Relaxed structures from a DFT study of Na on Cd's site at the perfect screw dislocation in CdTe (F-43m)

They can include metastable forms and reference structures, such as a clean host or a free molecule. Learned potentials proposed many of the starting structures, and made any amorphous part.

The defect in the dipole's cell (Cd287NaTe288, charge +1), relaxed in r2SCAN:
576
Lattice="24.4714 -22.6404 2.3182 23.7863 22.6404 -2.3204 0 0 18.5481" pbc="T T T"
Cd 33.037 11.842 -0.913
Cd 30.354 8.06 -0.82
Cd 16.933 11.748 -0.814
Te 27.682 7.101 -0.676
Cd 22.304 7.979 -0.654
Te 22.305 10.817 -0.651
Te 30.356 10.898 -0.738
Te 16.922 14.58 -0.737
Cd 24.977 11.782 -0.629
Te 24.963 14.618 -0.473
Cd 19.59 15.521 -0.517
Cd 27.632 15.585 -0.528
Te 19.541 18.346 -0.217
Te 27.572 18.416 -0.241
Cd 22.198 19.325 -0.161
Te 2.274 -0.473 0.23
Cd 45.132 0.422 0.331
Cd 4.931 0.509 0.284
Cd 30.602 -3.256 0.372
Cd 14.457 -3.307 0.49
Te 42.467 -0.555 0.466
Te 10.299 -0.441 0.513
Te 4.897 3.336 0.553
Te 35.91 -4.035 0.79
Cd 39.779 4.212 0.777
Cd 7.561 4.291 0.757
Te 7.565 7.126 0.814
Cd 36.991 0.464 0.901
Cd 36.001 -6.852 0.994
Te 37.096 3.297 1.005
Te 39.745 7.051 0.971
Cd 10.247 8.033 1.094
Cd 34.388 8.035 1.232
Cd 12.913 11.835 1.161
Te 12.944 3.248 1.298
Cd 11.917 -6.966 1.404
Cd 12.918 0.411 1.408
Te 15.607 7.024 1.356
Te 34.373 10.876 1.384
Te 34.375 -0.414 1.53
Cd 15.626 4.183 1.541
Cd 31.704 4.291 1.518
Te 31.702 7.127 1.489
Te 18.279 10.801 1.513
Te 9.246 -7.956 1.604
Cd 18.283 7.965 1.558
Cd 26.329 8.023 1.647
Cd 29.001 11.821 1.598
Te 11.934 -4.129 1.726
Te 20.995 3.256 1.737
Te 29.041 3.33 1.732
Te 23.657 7.059 1.67
Te 26.328 10.86 1.684
Cd 20.953 11.752 1.664
Cd 23.666 4.223 1.79
Te 20.94 14.586 1.797
Te 28.99 14.658 1.773
Cd 38.483 -3.296 1.895
Te 18.358 -0.559 1.865
Cd 23.608 15.551 1.855
Cd 6.448 -3.24 1.976
Cd 21.02 0.423 1.988
Cd 29.086 0.497 1.978
Te 26.419 -0.469 2.07
Te 23.547 18.38 2.141
Cd 26.21 19.355 2.103
Te 23.901 -4.253 2.498
Cd 18.531 -3.345 2.532
Cd 26.567 -3.283 2.523
Te 32.051 -4.147 2.638
Te 46.511 -0.507 2.619
Te 6.279 -0.449 2.584
Cd 0.915 0.469 2.568
Cd 23.998 -18.415 2.836
Cd 23.96 -7.082 2.79
Te 15.876 -4.292 2.814
Cd 41.059 0.367 2.83
Cd 8.925 0.531 2.835
Te 21.331 -19.384 2.903
Te 21.293 -8.046 2.864
Te 29.338 -7.976 2.87
Te 23.995 -15.578 2.969
Cd 26.663 -14.611 2.981
Te 26.669 -11.773 2.957
Cd 21.304 -10.883 2.988
Cd 29.34 -10.811 3.043
Cd 31.989 -6.938 3.002
Cd 18.638 -14.664 3.09
Cd 15.923 -7.115 3.113
Te 38.395 -0.618 3.093
Te 41.089 3.218 3.073
Te 8.917 3.355 3.086
Te 18.631 -11.826 3.152
Te 34.714 -11.766 3.266
Te 37.375 -7.97 3.32
Cd 38.404 8.009 3.316
Na 34.713 -2.819 3.44
Cd 35.755 4.224 3.367
Te 11.589 7.058 3.435
Cd 13.26 -10.813 3.503
Te 35.728 7.066 3.526
Te 14.252 10.835 3.508
Cd 11.59 4.215 3.583
Te 13.254 -7.971 3.68
Cd 14.266 7.996 3.651
Cd 33.034 11.839 3.726
Te 33.073 3.349 3.813
Cd 30.355 8.054 3.824
Cd 16.927 11.753 3.818
Cd 40.032 -7.072 3.88
Te 14.309 -0.654 3.854
Cd 33.094 0.52 3.904
Te 16.96 3.21 3.886
Te 19.627 7.019 3.889
Te 30.355 10.892 3.902
Te 16.924 14.587 3.879
Cd 7.881 -7.032 3.95
Cd 19.63 4.179 4.035
Cd 27.692 4.26 4.049
Te 27.681 7.097 3.962
Cd 22.299 7.983 3.982
Te 22.3 10.821 3.984
Cd 24.972 11.785 4.008
Cd 16.954 0.361 4.137
Te 25.021 3.297 4.118
Cd 19.591 15.529 4.118
Cd 27.629 15.586 4.11
Te 40.014 -4.257 4.167
Cd 10.459 -3.183 4.177
Te 24.959 14.621 4.164
Te 7.815 -4.191 4.256
Te 22.394 -0.506 4.333
Te 30.445 -0.457 4.305
Cd 42.667 -3.331 4.43
Cd 25.059 0.466 4.367
Te 19.54 18.355 4.424
Te 27.571 18.417 4.397
Cd 22.199 19.326 4.48
Cd 22.547 -3.316 4.799
Te 19.887 -4.289 4.865
Te 27.923 -4.216 4.87
Cd 30.604 -3.284 4.864
Te 2.273 -0.473 4.864
Cd 4.93 0.506 4.92
Cd 45.137 0.431 4.964
Te 25.354 -19.341 5.143
Te 25.31 -8.013 5.121
Cd 14.455 -3.308 5.127
Te 42.475 -0.547 5.097
Cd 19.972 -18.457 5.239
Cd 28.018 -18.371 5.193
Cd 19.943 -7.116 5.179
Cd 27.98 -7.048 5.167
Te 10.297 -0.442 5.15
Te 4.894 3.333 5.19
Te 28.016 -15.536 5.301
Cd 22.643 -14.654 5.293
Te 22.648 -11.814 5.305
Cd 25.317 -10.85 5.27
Te 33.384 -7.953 5.344
Te 19.973 -15.616 5.396
Cd 30.687 -14.581 5.439
Te 30.694 -11.744 5.374
Te 17.276 -8.057 5.423
Cd 39.753 4.182 5.42
Cd 7.559 4.284 5.395
Cd 17.281 -10.894 5.482
Te 7.559 7.118 5.452
Cd 33.369 -10.786 5.555
Te 36.287 -4.333 5.574
Cd 37.046 0.373 5.564
Te 39.735 7.027 5.61
Cd 36.102 -7.127 5.708
Te 37.079 3.222 5.654
Cd 10.241 8.02 5.729
Te 14.599 -11.79 5.794
Cd 12.928 11.73 5.844
Te 12.942 3.247 5.936
Cd 34.385 8.026 5.869
Cd 11.916 -6.968 6.042
Cd 12.917 0.41 6.045
Te 15.603 7.023 5.996
Te 34.37 10.868 6.02
Te 31.705 7.098 6.122
Te 18.277 10.801 6.144
Te 9.244 -7.959 6.243
Cd 15.624 4.182 6.177
Cd 31.714 4.258 6.154
Cd 18.279 7.964 6.193
Cd 28.997 11.821 6.234
Te 34.418 -0.585 6.26
Te 23.652 7.059 6.305
Cd 26.325 8.022 6.282
Te 26.324 10.86 6.32
Cd 20.95 11.754 6.3
Te 11.932 -4.131 6.364
Te 20.991 3.257 6.372
Te 29.043 3.318 6.366
Cd 23.661 4.224 6.424
Te 20.939 14.588 6.433
Te 28.987 14.658 6.411
Te 18.357 -0.558 6.502
Cd 23.606 15.554 6.493
Cd 38.709 -3.398 6.643
Cd 6.447 -3.241 6.613
Cd 21.018 0.423 6.623
Cd 29.09 0.486 6.611
Te 26.422 -0.471 6.702
Cd 26.211 19.358 6.741
Te 23.548 18.383 6.782
Te 23.903 -4.255 7.135
Cd 18.53 -3.345 7.169
Cd 26.567 -3.281 7.168
Te 6.278 -0.45 7.221
Cd 0.919 0.472 7.203
Te 31.955 -4.188 7.303
Te 46.515 -0.503 7.252
Cd 23.958 -7.085 7.429
Te 21.336 -19.377 7.539
Cd 24.003 -18.41 7.473
Te 21.291 -8.05 7.501
Te 29.347 -7.971 7.502
Te 15.875 -4.294 7.451
Cd 34.638 -3.309 7.542
Cd 41.083 0.375 7.472
Cd 8.924 0.528 7.474
Te 23.997 -15.574 7.606
Cd 26.667 -14.609 7.617
Te 26.672 -11.77 7.594
Cd 21.298 -10.888 7.625
Cd 32.032 -7.024 7.64
Cd 18.626 -14.676 7.728
Cd 29.343 -10.808 7.677
Te 41.095 3.222 7.712
Te 8.915 3.352 7.725
Te 18.626 -11.837 7.79
Cd 15.922 -7.117 7.75
Te 38.454 -0.666 7.759
Te 34.706 -11.781 7.899
Cd 35.743 4.207 7.999
Cd 38.398 8 7.951
Cd 13.257 -10.818 8.14
Te 37.426 -8.083 8.058
Te 11.586 7.053 8.075
Cd 11.588 4.211 8.222
Te 35.723 7.05 8.16
Te 14.269 10.799 8.191
Te 13.253 -7.975 8.316
Cd 14.27 7.962 8.309
Te 33.077 3.287 8.441
Cd 30.356 8.045 8.45
Cd 33.033 11.837 8.361
Cd 40.079 -7.155 8.543
Te 14.307 -0.655 8.491
Te 16.956 3.211 8.525
Te 19.624 7.019 8.525
Te 30.354 10.885 8.533
Cd 16.946 11.718 8.471
Cd 7.878 -7.032 8.588
Cd 33.098 0.446 8.604
Te 27.681 7.092 8.593
Cd 22.296 7.983 8.618
Te 22.296 10.821 8.621
Cd 24.968 11.786 8.644
Te 16.945 14.55 8.558
Te 25.018 3.295 8.75
Cd 19.626 4.179 8.671
Cd 27.689 4.255 8.682
Cd 27.625 15.59 8.747
Cd 10.456 -3.185 8.815
Cd 16.951 0.362 8.773
Te 24.955 14.622 8.802
Cd 19.606 15.516 8.768
Te 40.079 -4.339 8.928
Te 7.811 -4.192 8.895
Te 22.394 -0.508 8.966
Te 30.429 -0.46 8.955
Cd 25.058 0.465 9.001
Te 27.567 18.42 9.037
Cd 42.715 -3.337 9.105
Te 19.561 18.34 9.097
Cd 22.215 19.326 9.13
Cd 22.546 -3.318 9.436
Te 19.887 -4.292 9.5
Te 27.928 -4.22 9.509
Te 2.276 -0.469 9.501
Cd 30.595 -3.246 9.592
Cd 45.154 0.433 9.604
Cd 4.932 0.51 9.557
Te 42.496 -0.552 9.738
Te 25.356 -19.339 9.78
Cd 28.02 -18.369 9.83
Te 25.313 -8.012 9.757
Cd 19.941 -7.119 9.817
Cd 27.985 -7.052 9.803
Cd 14.454 -3.308 9.763
Te 10.296 -0.443 9.789
Te 4.898 3.337 9.827
Cd 19.977 -18.453 9.876
Te 28.017 -15.533 9.938
Cd 22.644 -14.652 9.93
Te 22.648 -11.812 9.941
Cd 25.318 -10.85 9.907
Te 19.973 -15.613 10.033
Te 30.696 -11.738 10.01
Te 33.379 -7.958 10.001
Te 36.097 -4.174 10.008
Cd 7.561 4.292 10.031
Cd 30.687 -14.576 10.076
Cd 17.278 -10.898 10.118
Te 17.275 -8.061 10.06
Cd 39.759 4.19 10.057
Te 7.563 7.127 10.089
Cd 33.378 -10.8 10.194
Cd 37.074 0.396 10.177
Te 39.737 7.032 10.248
Cd 36.058 -7.005 10.278
Te 37.083 3.239 10.291
Te 14.597 -11.798 10.43
Cd 10.246 8.03 10.367
Cd 34.382 8.024 10.499
Cd 12.913 11.806 10.462
Te 12.942 3.245 10.576
Cd 11.915 -6.97 10.677
Cd 12.916 0.408 10.684
Te 15.607 7.015 10.655
Te 31.704 7.092 10.748
Te 34.37 10.867 10.654
Cd 15.625 4.174 10.825
Cd 31.719 4.249 10.762
Cd 18.286 7.95 10.841
Te 18.285 10.787 10.804
Te 9.244 -7.961 10.877
Te 23.653 7.058 10.938
Cd 26.325 8.02 10.913
Cd 20.956 11.745 10.947
Cd 28.998 11.823 10.862
Te 11.932 -4.133 11
Te 34.435 -0.489 10.977
Te 20.99 3.254 11.006
Te 29.041 3.326 11.001
Te 26.326 10.858 10.952
Te 28.988 14.659 11.043
Te 18.354 -0.561 11.136
Cd 23.659 4.222 11.058
Te 20.941 14.579 11.087
Cd 23.607 15.551 11.137
Cd 38.607 -3.306 11.202
Cd 6.444 -3.238 11.251
Te 26.414 -0.473 11.338
Cd 21.015 0.421 11.255
Cd 29.076 0.499 11.26
Te 23.547 18.378 11.436
Cd 26.209 19.357 11.385
Te 23.902 -4.255 11.771
Cd 18.528 -3.347 11.804
Cd 26.567 -3.283 11.805
Cd 0.925 0.474 11.843
Te 46.522 -0.504 11.894
Te 6.278 -0.446 11.859
Te 31.951 -4.182 11.966
Cd 24.005 -18.408 12.11
Te 21.293 -8.049 12.137
Te 29.341 -7.97 12.144
Cd 23.96 -7.085 12.065
Te 15.873 -4.295 12.087
Cd 34.597 -3.185 12.149
Cd 41.091 0.368 12.103
Cd 8.924 0.534 12.111
Te 21.338 -19.376 12.176
Te 23.998 -15.572 12.243
Te 26.672 -11.769 12.231
Cd 26.667 -14.607 12.255
Cd 21.299 -10.886 12.262
Cd 29.344 -10.808 12.315
Cd 32.019 -7.022 12.293
Te 41.095 3.217 12.347
Cd 18.628 -14.673 12.366
Te 18.627 -11.834 12.426
Cd 15.921 -7.118 12.386
Te 38.442 -0.641 12.397
Te 8.918 3.358 12.361
Te 34.709 -11.768 12.542
Te 37.39 -7.995 12.64
Cd 35.737 4.22 12.635
Cd 38.4 8.007 12.588
Te 11.588 7.063 12.712
Cd 13.256 -10.819 12.775
Te 35.724 7.063 12.795
Te 14.246 10.848 12.815
Cd 11.59 4.219 12.859
Cd 14.261 8.004 12.942
Te 13.253 -7.977 12.952
Cd 33.034 11.841 12.993
Te 14.309 -0.655 13.13
Te 33.059 3.344 13.087
Cd 30.352 8.057 13.067
Cd 16.933 11.735 13.107
Cd 40.058 -7.124 13.175
Cd 7.879 -7.031 13.221
Te 16.963 3.204 13.166
Te 19.633 7.011 13.17
Te 27.679 7.098 13.227
Te 30.354 10.895 13.163
Te 16.919 14.569 13.189
Cd 33.069 0.517 13.28
Cd 19.633 4.172 13.313
Cd 27.683 4.262 13.315
Cd 22.305 7.975 13.258
Te 22.308 10.813 13.261
Cd 24.978 11.781 13.282
Cd 10.459 -3.182 13.449
Cd 16.956 0.356 13.414
Te 25.015 3.297 13.384
Te 24.964 14.616 13.439
Cd 19.587 15.52 13.407
Cd 27.633 15.585 13.383
Te 40.006 -4.306 13.502
Te 7.814 -4.19 13.529
Te 22.386 -0.509 13.601
Te 30.416 -0.445 13.597
Cd 25.047 0.467 13.633
Cd 42.66 -3.344 13.735
Te 19.516 18.343 13.732
Te 27.576 18.416 13.673
Cd 22.177 19.321 13.768
Te 19.883 -4.292 14.136
Te 27.929 -4.212 14.147
Cd 22.542 -3.318 14.07
Te 2.275 -0.47 14.142
Cd 45.149 0.429 14.24
Cd 4.932 0.51 14.196
Cd 30.596 -3.229 14.256
Te 25.359 -19.337 14.417
Te 25.313 -8.01 14.395
Cd 27.983 -7.043 14.447
Cd 14.456 -3.308 14.4
Te 42.489 -0.555 14.377
Te 10.298 -0.44 14.424
Cd 19.977 -18.454 14.513
Cd 28.023 -18.366 14.468
Cd 25.32 -10.847 14.545
Cd 19.942 -7.119 14.453
Te 4.898 3.338 14.465
Te 28.019 -15.531 14.575
Cd 22.644 -14.652 14.567
Te 22.65 -11.812 14.578
Te 30.696 -11.734 14.65
Te 33.375 -7.947 14.645
Te 36.053 -4.126 14.591
Te 19.974 -15.614 14.67
Cd 30.689 -14.572 14.714
Te 17.275 -8.059 14.696
Cd 39.762 4.193 14.691
Cd 7.561 4.293 14.669
Te 7.564 7.129 14.726
Cd 17.279 -10.895 14.755
Cd 33.373 -10.788 14.836
Cd 37.022 0.415 14.834
Cd 36.045 -6.96 14.901
Te 37.08 3.255 14.924
Te 39.738 7.036 14.883
Cd 10.246 8.036 15.006
Te 14.598 -11.792 15.067
Cd 34.385 8.04 15.133
Cd 12.896 11.85 15.099
Te 12.944 3.249 15.211
Cd 11.916 -6.968 15.313
Cd 12.918 0.412 15.32
Te 15.607 7.025 15.275
Te 34.372 10.881 15.29
Cd 31.683 4.315 15.389
Te 31.694 7.144 15.383
Te 18.285 10.795 15.431
Te 9.245 -7.957 15.512
Cd 15.626 4.183 15.456
Cd 18.286 7.959 15.474
Cd 29.004 11.819 15.502
Te 11.933 -4.13 15.636
Te 34.404 -0.489 15.607
Te 20.997 3.253 15.648
Te 29.029 3.335 15.636
Te 23.66 7.056 15.581
Cd 26.332 8.021 15.554
Te 26.331 10.858 15.593
Cd 20.958 11.746 15.578
Cd 23.667 4.22 15.701
Te 20.944 14.579 15.713
Te 28.992 14.657 15.682
Cd 38.575 -3.291 15.81
Te 18.359 -0.56 15.777
Cd 23.61 15.548 15.769
Cd 6.451 -3.238 15.887
Cd 21.021 0.42 15.899
Cd 29.053 0.505 15.899
Te 26.396 -0.47 15.972
Cd 26.212 19.356 16.014
Te 23.551 18.376 16.054
Te 23.894 -4.256 16.406
Cd 18.531 -3.346 16.443
Cd 26.556 -3.281 16.437
Te 46.511 -0.508 16.535
Te 6.28 -0.447 16.496
Cd 0.916 0.468 16.481
Te 31.969 -4.163 16.607
Cd 24.006 -18.409 16.747
Cd 23.958 -7.085 16.702
Te 15.876 -4.292 16.724
Cd 41.076 0.373 16.734
Cd 8.925 0.534 16.747
Te 21.339 -19.379 16.811
Te 21.292 -8.05 16.774
Te 29.343 -7.964 16.783
Cd 34.641 -3.188 16.846
Te 23.999 -15.573 16.879
Cd 26.668 -14.606 16.892
Te 26.674 -11.767 16.869
Cd 21.3 -10.886 16.899
Cd 32.019 -6.998 16.942
Cd 18.63 -14.671 17.002
Cd 29.344 -10.8 16.955
Cd 15.923 -7.115 17.023
Te 38.43 -0.63 17.024
Te 41.098 3.222 16.981
Te 8.918 3.358 16.998
Te 18.628 -11.833 17.063
Te 34.706 -11.761 17.18
Cd 38.406 8.016 17.224
Te 37.349 -7.945 17.283
Cd 35.741 4.245 17.267
Te 11.589 7.063 17.347
Cd 13.259 -10.811 17.412
Te 35.727 7.086 17.43
Te 14.254 10.843 17.422
Cd 11.591 4.219 17.495
Te 13.254 -7.969 17.589
Cd 14.264 8.001 17.567
Te 33.043 3.428 17.7
Cd 40.031 -7.114 17.813
Te 14.31 -0.654 17.766
Cd 33.016 0.621 17.849
Te 16.963 3.209 17.798
Te 19.632 7.017 17.803
Cd 7.882 -7.031 17.859
Cd 19.633 4.177 17.949
Cd 16.956 0.361 18.049
Te 25.022 3.297 18.029
Cd 27.691 4.265 17.961
Te 39.942 -4.297 18.13
Cd 10.46 -3.182 18.087
Te 7.816 -4.191 18.167
Te 22.393 -0.506 18.245
Te 30.404 -0.458 18.212
Cd 25.057 0.467 18.283
Cd 42.606 -3.344 18.376
Cd 22.545 -3.316 18.71
Te 19.886 -4.29 18.775
Te 27.922 -4.209 18.773
Te 25.312 -8.01 19.031
Te 25.354 -19.342 19.056
Cd 19.98 -18.453 19.147
Cd 28.019 -18.37 19.105
Cd 19.944 -7.116 19.09
Cd 27.981 -7.037 19.086
Te 28.017 -15.534 19.213
Cd 22.646 -14.652 19.203
Te 22.65 -11.812 19.215
Cd 25.319 -10.847 19.181
Te 19.976 -15.613 19.306
Te 30.694 -11.738 19.286
Te 17.277 -8.055 19.333
Te 33.367 -7.949 19.284
Cd 30.687 -14.575 19.351
Cd 17.283 -10.891 19.392
Cd 33.371 -10.787 19.479
Te 14.601 -11.784 19.703
